Computed values

[HSE] interstitial H near the interface of pseudomorphic Al0.25Ga0.75N on GaN(0001), 2.5 Å into the Al0.25Ga0.75N from interface 1, the Ga face, (0001), of GaN against Al0.25Ga0.75N, bonded to 1 Ga + 1 N at charge +1, bonded to 1 Al + 2 Ga at charge -1 (remark: one site in one model; one charge is only metastable; its depth differs with its charge; this method missed its lab check; includes rebonding): optical (vertical) defect level for charge 0 → +1, referenced to the valence band edge of GaN = 0.07 eV, reorganization energy in the final charge state, q = 0 → +1 = 3.55 eV, 1D configuration coordinate offset ΔQ, charge states +1/0 = 7.3 amu^½ Å
[HSE] V_N near the Si3N4/GaN interface on the polar faces of GaN, 4.0 Å into the amorphous Si3N4 from interface 2, the N face, (000-1), of GaN against Si3N4, at a site bonded to 3 Si (remark: one site in one model; a metastable level; this method missed its lab check): optical (vertical) defect level for charge +2 → +1, referenced to the valence band edge of GaN = 2.74 eV, reorganization energy in the final charge state, q = +2 → +1 = 1.53 eV, 1D configuration coordinate offset ΔQ, charge states +2/+1 = 3.2 amu^½ Å
[HSE] a Ga vacancy near the interface of Al2O3 on GaN(0001), 6.1 Å into the GaN from interface 1, the Ga face, (0001), of GaN against Al2O3, at a site bonded to 4 N (remark: one site in one model; this method missed its lab check): optical (vertical) defect level for charge -2 → -3, referenced to the valence band edge of GaN = 2.94 eV, reorganization energy in the final charge state, q = -2 → -3 = 0.71 eV, optical (vertical) defect level for charge -3 → -2, referenced to the valence band edge of GaN = 1.66 eV, reorganization energy in the final charge state, q = -3 → -2 = 0.57 eV, 1D configuration coordinate offset ΔQ, charge states -2/-3 = 2.1 amu^½ Å
[HSE] an N vacancy near the interface of SiO2 on GaN(1-100), 3.4 Å into the GaN from interface 2, at a site bonded to 4 Ga (remark: one site in one model; a metastable level; this method missed its lab check): optical (vertical) defect level for charge +2 → +1, referenced to the valence band edge of GaN = 1.53 eV, reorganization energy in the final charge state, q = +2 → +1 = 1.03 eV, optical (vertical) defect level for charge +1 → +2, referenced to the valence band edge of GaN = -0.26 eV, reorganization energy in the final charge state, q = +1 → +2 = 0.76 eV, 1D configuration coordinate offset ΔQ, charge states +2/+1 = 4.3 amu^½ Å